{"formula": "Mo(HBr)(NH)* → Mo(NH)* + HBr* on the Mo/N-terminated β-Mo2N(001) surface", "xc": "harmonic transition-state theory on rev-vdW-DF2", "remark": "this method missed its lab check on barriers; the program warned about an electronic state", "log10 of the backward rate constant in s⁻¹ (300 °C, per site at unit coverages)": 10.8}
{"formula": "low quartz (O2Si)", "case": "complex of a germanium substitutional on silicon and a carbon substitutional on oxygen, charge -1, spin 1/2, about C1 symmetry, nucleus: O with 1 Si at 1.59 Å and 1 Ge at 1.78 Å, 3.01 Å from the atom with the most spin", "xc": "PBEsol on HSE06 geometries", "isotropic ¹⁷O hyperfine coupling a [MHz]": -15.1, "axial ¹⁷O hyperfine coupling b (A∥ = a + 2b) [MHz]": -3.61, "quadrupole coupling eQVzz/h of ¹⁷O [MHz]": -5.50, "net spin on the atom (in its Voronoi cell) [electrons]": 0.024}
{"formula": "B1-phase Ga0.75Sc0.25N with Al occupying 16.7% of cation sites", "case": "zero external stress, random alloy modelled by one Ga28Sc12Al8N48 SQS", "xc": "DFT-r2SCAN", "remark": "the same calculation in r2SCAN+rVV10 missed its lab check", "energy relative to the wurtzite phase [meV per formula unit]": 465.5}
{"formula": "bare monoclinic HfO2(-111)", "case": "surface Hf atom (bonded to 6 O, and to Cl of the adsorbate; 0.9 Å below the adsorbate-free surface's top heavy atom; one of 2 alike) beside intact adsorbed SiCl4, coverage 0.76 per nm²", "xc": "HSE06 ΔSCF on r²SCAN+rVV10 geometries", "remark": "its lab check passed, but had no case like this; its calibration, in a metal, may not carry over; at best metastable, as a reacted form is lower; less sure for a transition metal in a compound", "core-level Hf 4f7/2 binding energy (from the vacuum level of the adsorbate-free surface, calibrated to one measured line) [eV]": 21.71}
{"formula": "ZnInGaO4", "sg": "R3m", "case": "Fe on Zn's site, ordered model, charge +2, 4 unpaired electrons", "xc": "DFT-PBEsol", "remark": "its small supercell probably lowers the symmetry", "on-site force constant of Fe (softest direction) [eV/Å²]": 18.1, "on-site force constant of Fe (intermediate direction) [eV/Å²]": 18.2, "on-site force constant of Fe (stiffest direction) [eV/Å²]": 28.6}
{"formula": "surface reaction HCO* → CO* + H* on the Si-terminated IrSi(011) surface (axes b < a < c)", "xc": "optB88-vdW//rev-vdW-DF2", "remark": "not checked against measurements", "reaction energy (each species adsorbed separately) [eV]": -0.07}
{"formula": "orthorhombic RhSi", "sg": "No. 62", "case": "atomic site-swapping disorder, chemical long-range order 0.90 on a scale from 0 for random to 1 for ordered", "xc": "DFT-PBEsol", "remark": "a cell changed shape, which a film might not allow", "density [g/cm³]": 7.92, "volume change from the perfect crystal with as many sites (uncertain by 0.5 points or more) [%]": 1.7}
{"formula": "bare Ta(110)", "case": "reaction HfCl4 → HfCl2* + Cl* + Cl* (in which further bonds part too), 1.23 nm² cell", "xc": "RPBE//r²SCAN+rVV10", "remark": "r2SCAN+rVV10 missed its lab check on barriers; a higher saddle may lie on the way", "transition-state energy (relative to the separated reactants) [eV]": -1.07, "largest barrier from a minimum on the path itself [eV]": 0.01}
{"formula": "amorphous GaZnO_x (Ga/Zn = 1/5)", "case": "Zn atom (bonded to 4 O; 2.12 Å from the defect) at an O vacancy (charge +2; the missing O was bonded to 1 Ga and 3 Zn; nearest metals Zn at 2.1 Å, Zn at 2.2 Å, Zn at 2.3 Å, Ga at 2.4 Å and Zn at 3.5 Å)", "xc": "DFT-r2SCAN", "remark": "such values missed their lab check; a learned potential made the glass; includes a lasting rearrangement of the glass", "quadrupole coupling C_Q of ⁶⁷Zn [MHz]": 35.2, "field-gradient asymmetry η": 0.60}
{"formula": "SrCeO3 with the perovskite structure", "case": "fully relaxed Pnma, axes apc ≤ bpc ≤ cpc, single-domain response at 0 K and constant strain", "xc": "DFT-PBEsol", "lowest principal static permittivity": 22.0, "middle principal static permittivity": 23.1, "highest principal static permittivity": 34.0}
{"formula": "orthorhombic AsGeSe", "sg": "No. 52", "case": "carbon substitutional on selenium", "xc": "DD-RSH-CAM", "remark": "this charge state isn't settled", "distance from the C atom to its nearest neighbour, Ge (charge +1) [Å]": 1.93, "displacement of the C atom from the lattice site (charge +1) [Å]": 1.41, "distance from the C atom to its nearest neighbour, Ge (charge 0) [Å]": 1.94, "displacement of the C atom from the lattice site (charge 0) [Å]": 1.26, "distance from the C atom to its nearest neighbour, As (charge -1) [Å]": 1.95, "displacement of the C atom from the lattice site (charge -1) [Å]": 1.21}
{"formula": "cubic In2O3", "case": "complex of an oxygen-site vacancy and a magnesium substitutional on indium, charge +2, spin 1/2, on the In site with 6 O at a mean 2.19 Å, about C1 symmetry, nucleus: O with 1 Mg at 2.03 Å and 3 In at 2.19 to 2.36 Å, 2.44 Å from the atom with the most spin", "xc": "DFT-HSE06", "principal ¹⁷O hyperfine value (smallest in size) [MHz]": 3.74, "principal ¹⁷O hyperfine value (middle in size) [MHz]": 4.56, "principal ¹⁷O hyperfine value (largest in size) [MHz]": -141, "core-polarization part of the isotropic ¹⁷O hyperfine coupling [MHz]": 42.2}
{"formula": "gaseous ScOBr", "case": "name: bromooxoscandium", "xc": "ωB97M-V//ωB97X-D3(BJ)", "remark": "not checked against measurements", "vertical ionization energy [eV]": 10.04, "adiabatic ionization energy [eV]": 9.50, "vertical electron affinity [eV]": 1.17, "adiabatic electron affinity [eV]": 1.28, "anion vertical detachment energy [eV]": 1.36}
{"formula": "gas-phase dissociative ionization e⁻ + GeH2(thf) → GeH(thf)⁺ + H + 2 e⁻", "case": "thf: tetrahydrofuran", "xc": "PBE0-D3(BJ)//ωB97X-D3(BJ)", "remark": "not checked against measurements", "thermochemical threshold energy at 0 K [eV]": 8.75}
{"formula": "4H-CSi", "case": "iron interstitial, total spin moment of 2 μB in the +2 charge state and 3 μB in the +1 charge state, with a metastable structure in the +2 charge state", "xc": "DD-r²SCAN + one-dimensional multiphonon theory with HSE06 coupling", "remark": "a lower electronic state was found; such values missed their lab check badly, and real capture can be far faster", "direct multiphonon capture cross-section at 300 K (hole capture at charge +1) [cm²]": 7e-18}
{"formula": "amorphous Si3N4 with 4.3 NH2 and 4.3 NH per nm²", "case": "reaction [C2H3O2]* + Hf(MeCp)2Me(OMe) → Me* + [C2H3O2]Hf(MeCp)2(OMe) (Hf(MeCp)2Me(OMe) = methoxo(methyl)bis(methylcyclopentadienyl)hafnium) at a full inhibitor layer of acetic acid (bound by AcOH + NH2* → C2H3O2* + NH3; 4.3 per nm²), less one molecule per cell,, 1.16 nm² cell", "xc": "rev-vdW-DF2//r²SCAN+rVV10", "remark": "not checked against measurements; its edge-sharing tetrahedra may be unusually reactive; one patch of a glass that a learned potential made; the slab has a lower form", "reaction energy (from the separated reactants to the adsorbed products) [eV]": -1.42, "reaction energy (from the separated reactants to the separated products) [eV]": -0.69}